Simulation summary

IrSnSe (iridium tin selenide) (P2<sub>1</sub>/c, #14) / DFT (PBEsol) / isotropic aggregate V<sub>S</sub> 2.671 km/s / elastic-constant Debye temperature T<sub>D</sub> 325.6 K
Ni-Au-Cu compound NiAu<sub>2</sub>Cu (Pmmm, #47) / HSE06 hybrid DFT / isotropic aggregate V<sub>S</sub> 1.724 km/s / elastic-constant Debye temperature T<sub>D</sub> 238.1 K
KTlCu<sub>2</sub>BrCl<sub>3</sub> (P1, #1) / HSE06 hybrid DFT / isotropic aggregate V<sub>S</sub> 0.938 km/s / elastic-constant Debye temperature T<sub>D</sub> 100.1 K
Sc6In3PN2 (C2/m) / PET-OMat-S (machine-learned potential) / isotropic aggregate V<sub>S</sub> 3.299 km/s / elastic-constant Debye temperature T<sub>D</sub> 408.4 K
Nb-Rh-Co-Ni compound NbRhCoNi<sub>3</sub> (R3m, #160) / PET-OMat-S (machine-learned potential) (remark: not the ground state) / isotropic aggregate V<sub>S</sub> 3.252 km/s / elastic-constant Debye temperature T<sub>D</sub> 467.5 K
B<sub>6</sub>As<sub>5</sub>N (P31m, #157) / PET-OMAD-S (machine-learned potential) / isotropic aggregate V<sub>S</sub> 5.119 km/s / elastic-constant Debye temperature T<sub>D</sub> 731.2 K
LiSeAsS (Pm, #6) / HSE06 hybrid DFT / isotropic aggregate V<sub>S</sub> 2.328 km/s / elastic-constant Debye temperature T<sub>D</sub> 279.1 K
Sb2GeO5 (Cmc21) / DFT (PBEsol) / isotropic aggregate V<sub>S</sub> 2.369 km/s / elastic-constant Debye temperature T<sub>D</sub> 325.4 K
Ti-Ta-Mo-W compound Ti<sub>3</sub>Ta<sub>6</sub>Mo<sub>2</sub>W (Immm, #71) / PET-OMAD-S (machine-learned potential) / isotropic aggregate V<sub>S</sub> 1.803 km/s / elastic-constant Debye temperature T<sub>D</sub> 236.9 K
B<sub>5</sub>N<sub>4</sub>P (I-4, #82) / r2SCAN meta-GGA / isotropic aggregate V<sub>S</sub> 9.497 km/s / elastic-constant Debye temperature T<sub>D</sub> 1621 K
Nb2AsP (Pc) / r2SCAN meta-GGA / isotropic aggregate V<sub>S</sub> 3.829 km/s / elastic-constant Debye temperature T<sub>D</sub> 495.1 K
Sc2PS (P4/mmm) / r2SCAN meta-GGA / isotropic aggregate V<sub>S</sub> 4.627 km/s / elastic-constant Debye temperature T<sub>D</sub> 578.1 K
Ti-Ru-Cd compound Ti<sub>3</sub>RuCd<sub>2</sub> (P4/mmm, #123) / DFT (PBEsol) / isotropic aggregate V<sub>S</sub> 2.502 km/s / elastic-constant Debye temperature T<sub>D</sub> 326.4 K
W<sub>6</sub>Al<sub>2</sub>GaC<sub>3</sub> (tungsten aluminum gallium carbide) (Cm, #8) / SevenNet-0 (machine-learned potential) / isotropic aggregate V<sub>S</sub> 1.954 km/s / elastic-constant Debye temperature T<sub>D</sub> 277.0 K
NaSr<sub>2</sub>AcTe<sub>3</sub>Se (Pm, #6) / MACE-MPA-0 (machine-learned potential) / isotropic aggregate V<sub>S</sub> 1.959 km/s / elastic-constant Debye temperature T<sub>D</sub> 196.6 K
ordered Na<sub>0.25</sub>Li<sub>0.75</sub>CuS (C2/m, #12) / PET-OMat-S+D3(BJ) (machine-learned potential) (remark: doubtful: it relaxed to a cell whose proportions differ from the given one's by over 8%) / isotropic aggregate V<sub>S</sub> 2.683 km/s / elastic-constant Debye temperature T<sub>D</sub> 370.7 K